{"formula": "ordered ZnSe₀.₅Te₀.₅", "sg": "P3m1, no. 156", "case": "uniaxial [0001] strain of +2%", "xc": "LDA", "E_strain [meV/atom]": 3.143, "longitudinal stress in uniaxial tension (+) or compression (−) [GPa]": 2.049}
{"formula": "ordered Ta₀.₅Nb₀.₅As", "sg": "Imm2, no. 44", "case": "(100) in-plane biaxial strain of +0.8%", "xc": "PBEsol", "E_strain [meV/atom]": 1.594, "direction-averaged in-plane stress σip (positive for tension) [GPa]": 2.020}
{"formula": "YSc₂In₂N₅", "sg": "R3m, no. 160", "case": "uniaxial [11̄00] strain of +0.75%", "xc": "PBE", "E_strain [meV/atom]": 0.489, "longitudinal stress in uniaxial tension (+) or compression (−) [GPa]": 2.003}
{"formula": "HfTiZr₂O₈", "sg": "I4̄2m, no. 121", "case": "(001) in-plane biaxial strain of +2.25%", "xc": "PBEsol+U", "E_strain [meV/atom]": 16.99, "direction-averaged in-plane stress σip (positive for tension) [GPa]": 10.75}
{"formula": "Mg₆S₅Se", "sg": "P3m1, no. 156", "case": "+2% (101̄0) biaxial strain, out-of-plane dimension fixed", "xc": "SevenNet-0 (machine-learned potential)", "E_strain [meV/atom]": 6.787, "direction-averaged in-plane stress σip (positive for tension) [GPa]": 2.208}
{"formula": "Ca₂WTeO₈", "sg": "I4̄, no. 82", "case": "(100) in-plane biaxial strain of -2%", "xc": "PBEsol", "E_strain [meV/atom]": 2.528, "direction-averaged in-plane stress σip (positive for tension) [GPa]": -1.044}
{"formula": "W₃MoS₄Se₄", "sg": "Cm, no. 8", "case": "under +4.5% shear between [001] and [010]", "xc": "PET-OMat-S+D3(BJ) (machine-learned potential)", "E_strain [meV/atom]": 9.421, "shear stress [GPa]": 3.580}
{"formula": "Zn₂PBr", "sg": "R3m, no. 160", "case": "under +2.25% shear between [112̄0] and [11̄00]", "xc": "vdW-DF-cx", "E_strain [meV/atom]": 1.016, "shear stress [GPa]": 0.611}
{"formula": "SnGeSi₄N₈", "sg": "Pm, no. 6", "case": "+1% (001) biaxial strain, out-of-plane dimension fixed", "xc": "MACE-MPA-0 (machine-learned potential)", "E_strain [meV/atom]": 2.915, "direction-averaged in-plane stress σip (positive for tension) [GPa]": 3.839}
{"formula": "ordered Cd₀.₅Zn₀.₅S", "sg": "P3m1, no. 156", "case": "(0001) in-plane biaxial strain of -1%", "xc": "PBEsol", "E_strain [meV/atom]": 1.813, "direction-averaged in-plane stress σip (positive for tension) [GPa]": -1.165}
{"formula": "HfTi₆N₇", "sg": "I4/mmm, no. 139", "case": "(001) in-plane biaxial strain of +1%", "xc": "PET-OMat-S (machine-learned potential)", "E_strain [meV/atom]": 3.581, "direction-averaged in-plane stress σip (positive for tension) [GPa]": 5.616}
{"formula": "Ga₆P₅As", "sg": "P3m1, no. 156", "case": "under +6.75% shear between [0001] and [11̄00]", "xc": "PBEsol", "E_strain [meV/atom]": 11.88, "shear stress [GPa]": 2.735}
{"formula": "wurtzite GaN", "sg": "P63mc", "case": "-1% uniaxial strain along [1-100]", "xc": "PBEsol", "E_strain [meV/atom]": 1.060, "longitudinal stress in uniaxial tension (+) or compression (−) [GPa]": -2.897}
{"formula": "cubic silver oxide", "sg": "Pn3̄m, no. 224", "case": "-2.4% (001) biaxial strain, out-of-plane dimension fixed", "xc": "PBEsol", "E_strain [meV/atom]": 12.03, "direction-averaged in-plane stress σip (positive for tension) [GPa]": -5.008}
{"formula": "ordered Mg₀.₂Zn₀.₈O", "sg": "C2/m, no. 12", "case": "(001) in-plane biaxial strain of -0.5%", "xc": "rigid-ion Morse (force field)", "E_strain [meV/atom]": 0.538, "direction-averaged in-plane stress σip (positive for tension) [GPa]": -1.892}
{"formula": "LuYAl₂O₆", "sg": "R32, no. 155", "case": "(0001) in-plane biaxial strain of -1%", "xc": "PBE", "E_strain [meV/atom]": 3.391, "direction-averaged in-plane stress σip (positive for tension) [GPa]": -5.061}
{"formula": "epsilon-tantalum nitride", "sg": "P6̄2m, no. 189", "case": "uniaxial [0001] strain of -0.8%", "xc": "MACE-MPA-0 (machine-learned potential)", "E_strain [meV/atom]": 0.817, "longitudinal stress in uniaxial tension (+) or compression (−) [GPa]": -2.905}
{"formula": "magnesium oxide", "sg": "R3̄m, no. 166", "case": "(0001) in-plane biaxial strain of +1.5%", "xc": "PBEsol", "E_strain [meV/atom]": 4.811, "direction-averaged in-plane stress σip (positive for tension) [GPa]": 5.661}
{"formula": "V₃W₄N₇", "sg": "P3m1, no. 156", "case": "uniaxial [0001] strain of -0.8%", "xc": "PET-OMat-S (machine-learned potential)", "E_strain [meV/atom]": 1.068, "longitudinal stress in uniaxial tension (+) or compression (−) [GPa]": -4.614}
{"formula": "Li₄NCl", "sg": "R3̄m, no. 166", "case": "-3% (0001) biaxial strain, out-of-plane dimension fixed", "xc": "PET-OMAD-S (machine-learned potential)", "E_strain [meV/atom]": 9.030, "direction-averaged in-plane stress σip (positive for tension) [GPa]": -4.209}
{"formula": "alpha-Bi₂SeO₅", "case": "(100) in-plane biaxial strain of -1.5%", "xc": "PET-OMat-S+D3(BJ) (machine-learned potential)", "E_strain [meV/atom]": 2.744, "direction-averaged in-plane stress σip (positive for tension) [GPa]": -1.803}
{"formula": "Cu₂InGaO₄", "sg": "P3̄m1, no. 164", "case": "(0001) in-plane biaxial strain of +1.2%", "xc": "PBE+D4", "E_strain [meV/atom]": 2.097, "direction-averaged in-plane stress σip (positive for tension) [GPa]": 2.466}
{"formula": "KBSi₂O₆", "sg": "P2₁2₁2₁, no. 19", "case": "uniaxial [001] strain of -1.5%", "xc": "PBEsol", "E_strain [meV/atom]": 1.187, "longitudinal stress in uniaxial tension (+) or compression (−) [GPa]": -2.024}
{"formula": "CoNiCu₂", "sg": "P3m1, no. 156", "case": "(0001) in-plane biaxial strain of -0.8%", "xc": "EAM (force field)", "E_strain [meV/atom]": 1.561, "direction-averaged in-plane stress σip (positive for tension) [GPa]": -2.778}
{"formula": "MgCd2SSe2", "sg": "Imm2", "case": "-3.6% biaxial strain in the (001) plane", "xc": "LDA", "E_strain [meV/atom]": 10.66, "direction-averaged in-plane stress σip (positive for tension) [GPa]": -1.907}
{"formula": "HfTiSi2C4", "sg": "P3m1", "case": "+3% biaxial strain in the (0001) plane", "xc": "PBE", "E_strain [meV/atom]": 22.35, "direction-averaged in-plane stress σip (positive for tension) [GPa]": 9.336}
{"formula": "γ-Si3N4", "sg": "Fd-3m", "case": "+0.75% biaxial strain in the (001) plane", "xc": "non-SCC DFTB (tight binding)", "E_strain [meV/atom]": -18.08, "direction-averaged in-plane stress σip (positive for tension) [GPa]": -12.06}
{"formula": "kesterite-type copper zinc germanium selenide", "case": "uniaxial [110] strain of -1%", "xc": "PBEsol", "E_strain [meV/atom]": 0.562, "longitudinal stress in uniaxial tension (+) or compression (−) [GPa]": -0.807}
{"formula": "α-lithium metaborate", "case": "(001) in-plane biaxial strain of -1%", "xc": "PET-MAD-S 1.6 (machine-learned potential)", "E_strain [meV/atom]": 0.963, "direction-averaged in-plane stress σip (positive for tension) [GPa]": -1.563}
{"formula": "ordered Ge₀.₃₇₅Si₀.₆₂₅", "sg": "Amm2, no. 38", "case": "uniaxial [010] strain of -1.6%", "xc": "LDA", "E_strain [meV/atom]": 2.657, "longitudinal stress in uniaxial tension (+) or compression (−) [GPa]": -2.549}
{"formula": "NaLiMn₄S₈", "sg": "F4̄3m, no. 216", "case": "(110) in-plane biaxial strain of +0.5%", "xc": "PET-OMat-S (machine-learned potential)", "E_strain [meV/atom]": 0.079, "direction-averaged in-plane stress σip (positive for tension) [GPa]": 0.187}
{"formula": "alpha-cristobalite silica", "case": "+2% (100) biaxial strain, out-of-plane dimension fixed", "xc": "non-SCC DFTB (tight binding)", "E_strain [meV/atom]": 1.622, "direction-averaged in-plane stress σip (positive for tension) [GPa]": 0.970}